First-principles data

r²SCAN predicts that a Ga atom (bonded to 5 O; 3.98 Å from the defect) at interstitial H (charge +1; as a hydroxyl; nearest metals Ga at 2.3 Å, Ga at 2.3 Å, Ga at 2.8 Å, Ga at 2.8 Å and Ga at 3.2 Å) in Ga₂O₃ in the amorphous state (remark: such values missed their lab check; a learned potential made the glass) has a C_Q (e²qQ/h) of ⁷¹Ga of 18.2 MHz and an asymmetry ηQ of the quadrupole coupling tensor of 0.81.
HSE06 gives interstitial Fe in β-Si3N4 in P63/m (charge +2, spin 2, about Ci symmetry) a total net spin on iron atoms of 3.73 electrons, a total net spin on nitrogen atoms of 0.26 electrons and a total net spin on silicon atoms of 0.01 electrons.
transition-state theory with Eckart tunneling on ωB97M-V//ωB97X-D3(BJ) gives the ligand-exchange pathway from SiHCl₃ + Si₂H₆ to SiH₂Cl₂ + SiH₃SiH₂Cl in the gas phase (remark: not checked against measurements) a log10 of the per-collision reaction probability at 100 °C in the high-pressure limit of -29.9, a log10 of the per-collision reaction probability at 200 °C in the high-pressure limit of -24.5, a log10 of the per-collision reaction probability at 300 °C in the high-pressure limit of -21.1 and a log10 of the per-collision reaction probability at 400 °C in the high-pressure limit of -18.6.
HSE06 predicts that Bi on Al's site in zinc-blende AlAs in F-43m (with the pure elements as reservoirs) (remark: not checked against measurements) has an E_form (EF at midgap) of 2.79 eV, an equilibrium charge state for a mid-gap Fermi level of 1 e, a formation energy at the VBM for charge state +2 of 1.20 eV, a formation energy at the VBM for charge state +1 of 1.75 eV and a formation energy at the VBM for charge state 0 of 2.82 eV.
r2SCAN+rVV10//rev-vdW-DF2 predicts that MoOI₂/Mo₃Si(110) (Si-terminated) (remark: the same calculation in rev-vdW-DF2 missed its lab check) has an adsorption energy (negative values indicate binding) of -4.69 eV and a ΔE_form (ref. Mo(s), HI(g), H₂O(g), H₂(g)) of -3.89 eV.
r2SCAN+rVV10 gives initially bare bixbyite In2O3(111), after adsorbing 1.7 HF per nm² (1.78 nm² cell) a valence band edge of the slab, referenced to the vacuum level of -6.16 eV and a slab EC relative to the vacuum level of -4.76 eV.
r2SCAN+rVV10 predicts that a free-standing (100) film of 6 cation layers cut from monoclinic (P21/c) Hf0.5Zr0.5O2 (Hf and Zr in alternate planes, with 1 H2O taken up on each face per 27 Å² cell) (remark: not checked against measurements; sensitive to the arrangement of H; the k-mesh can miss a band edge) has a VBM depth below the mean vacuum level of the two faces of 6.95 eV, a depth of the conduction band minimum below the vacuum level, averaged over both faces of 2.55 eV and a theoretical Eg (counting any surface states) of 4.39 eV.
PBEsol ΔSCF on HSE06 geometries gives a Si atom (bonded to 4 Si at 2.35 to 2.38 Å; 9.3 Å into the Si from the interface) in a stack of Si₃N₄ on (001)-oriented Si (remark: atoms' shifts narrowly missed their lab check; one small model of the interface; the frozen core made Si's shifts 12% too large in test molecules) a ΔBE(Si 2p) vs. the mean in the Si interior of 0.00 eV, a ΔEB(Si 2p, initial state) relative to the Si interior mean of 0.00 eV and a final-state term of ΔEB(Si 2p) relative to the mean line in the Si interior of 0.00 eV.
ωB97M-V/SMD//B3LYP-D4 with no outer waters gives [Sb(HO₂)₂(OH)₄]- in aqueous media (octahedral, singlet, ligand bound by 2 O, protonated at O ×2; ligand, in any protonation state: peroxide) an E_HOMO of -9.821 eV, a LUMO level (possibly a diffuse orbital) of 0.407 eV, an implicit-solvent free energy of solvation of -306.4 kJ mol⁻¹ and a dipole moment μ about the centre of mass of 7.15 D.
r2SCAN+rVV10 predicts that the band of the antisymmetric C-H stretch of CH3 bonded to C (mixed with the antisymmetric C-H stretch of CH3 bonded to N; 8 modes per cell) at the reacting site after the step Hf(NEtMe)4 → Hf(NEtMe)3* + NEtMe* on bare Si(100), with buckled dimers (p(2×2)) (1.2 nm² cell) (remark: the product may have lower forms) has a ⟨d⟩ of the stretching bonds of 1.094 Å and a Cartesian harmonic force constant k coupling the two atoms along their bond of 29.7 eV/Å².
ωB97M-V/SMD//B3LYP-D4 predicts that the Si-N cleavage reaction in silicon nitride wet etching by aqueous HF₂⁻ (model cluster Si(NH₂)₂F-NHSiH₃) (no further explicit waters, etchant at 1 mol/L, associative path) (remark: this method missed its lab check; with so few waters the separated reactants lie too high, so the etchant seems too reactive) has a ΔG(separated reactants → product complex) at 25 °C of -50.5 kJ mol⁻¹.
r2SCAN-D4//PBE0-D3(BJ) predicts that the gas-phase reaction RhCp(CO)(CNMe) → RhCp(CNMe) + CO (CNMe: methyl isocyanide) (remark: not checked against measurements; a ground state's spin is unsure) has an enthalpy of bond dissociation at 298 K of 258.6 kJ mol⁻¹.
ωB97X-D3(BJ) predicts that gaseous BF(NH2)2⁺ (doublet, cation of: diaminofluoroborane) has a Hirshfeld atomic charge of B of 0.37 e, a Hirshfeld atomic charge of F of -0.11 e, a Hirshfeld partial charge of each amido group of 0.37 e, a Hirshfeld spin on B of -0.01, a Hirshfeld spin on F of -0.02 and a sum of Hirshfeld atomic spin populations within each NH2 ligand of 0.51.
B2GP-PLYP-D3(BJ)//ωB97X-D3(BJ) predicts that the gas-phase dissociative electron attachment e⁻ + HfMeF3 → HfMeF2 + F⁻ (remark: not checked against measurements) has a thermochemical threshold at 0 K of 3.77 eV.
rev-vdW-DF2//r2SCAN+rVV10 gives hexafluoroacetylacetone (enol) adsorbed on amorphous InGaZnO4 with 6.9 OH per nm² (molecular adsorption, coverage 0.86 nm⁻²) (remark: not checked against measurements; one small patch, and a learned potential made the glass; the surface is metastable, as it has a lower form; at best metastable, as a reacted form is lower in r2SCAN+rVV10; a bond of the surface opens) an E_ads (negative for stable adsorption) of -1.01 eV.
RPBE//rev-vdW-DF2 gives AlH2(acac) adsorbed on Al-terminated RuAl(100) (acac: acetylacetonate) (remark: the same calculation in rev-vdW-DF2 missed its lab check on binding energies) a harmonic free energy of adsorption at 10 Pa and 200 °C of 0.15 eV, a harmonic free energy of adsorption at 10 Pa and 300 °C of 0.49 eV and a harmonic free energy of adsorption at 10 Pa and 400 °C of 0.83 eV.
rev-vdW-DF2//r2SCAN+rVV10 predicts that the reaction F* + SiMe3(NMe2) → NMe2* + SiMe3F (SiMe3(NMe2) = (dimethylamino)trimethylsilane) on non-crystalline SiO₂ with an areal fluorine density of 4.1 atoms nm⁻² (surface cell area 1.45 nm²) (remark: not checked against measurements; one patch of a glass that a learned potential made; the slab has a lower form) has a reaction energy to the adsorbed products, relative to the separated reactants of -0.93 eV, an overall reaction energy, separated reactants to separated products of -0.56 eV and a product desorption energy of 0.38 eV.
rev-vdW-DF2 gives cyclo-[C(CCH₂)CCHCHCH] on Si-terminated NiSi₂(111) (remark: this method missed its lab check) an E_form using CH₄ gas and H₂ gas as references of 8.44 eV.
B2GP-PLYP-D3(BJ)//ωB97X-D3(BJ) predicts that the gas-phase electron–GeH₂(PH₃) collision process yielding the GeH(PH₃)⁺ fragment ion, a neutral H atom and 2 free electrons (remark: not checked against measurements) has a thermochemical threshold at 0 K of 9.54 eV.
PBEsol + Boltzmann transport with a constant mean free path gives C15 CsBi₂ (r²SCAN geometry) (remark: the same calculation in r2SCAN missed its lab check; without dispersion, so weakly bound layers or chains may lie too far apart) an initial slope dρ_H/dB of the ordinary Hall resistivity at 295 K (negative if electron-like) of -0.442 ×10⁻¹⁰ m³/C.
r2SCAN-D4//ωB97X-D3(BJ) predicts that gaseous Mo(SiH3)I3 (remark: the singlet is spin-contaminated, so the true gap may be twice this) has a singlet–triplet gap (ES − ET) of 37.0 kJ mol⁻¹.
PBE0-D3(BJ)//ωB97X-D3(BJ) gives the gas-phase dissociative ionization e⁻ + Co(OH)2 → Co(OH) + OH⁺ + 2 e⁻ (remark: not checked against measurements) a thermochemical threshold at 0 K of 17.19 eV.
ωB97M-V//ωB97X-D3(BJ) gives gaseous W(CO)(NH3) (name: ammine(carbonyl)tungsten) a spin multiplicity of the lowest electronic state of 5.
rev-vdW-DF2 gives inward transport of carbon atoms at the (0001)-oriented ruthenium surface (1.7 × 10¹⁴ C atoms/cm², migration from the most favorable site no deeper than 2.15 Å to the most favorable one 2.15–4.3 Å deep) an effective barrier for the overall process, ZPE not included of 2.50 eV, a ΔZPE‡ of 0.01 eV and an attempt frequency ν0 (T = 300 °C) of 6.4e+12 s⁻¹.